First-principles data

Q: What does r2SCAN+rVV10 give for a surface F atom (bonded to Al; 0.1 Å below the adsorbate-free surface's top heavy atom; one of 3 alike) beside reacted HBr (split into Br (on Al) and H (on F)) on F-covered AlN(0001) (3 F per 4 topmost Al) (coverage 1.00 × 10¹⁴ cm⁻²) (remark: the slab has an unscreened polarization field; other products may be lower)?
A: The F–Al bond length is 1.66 Å.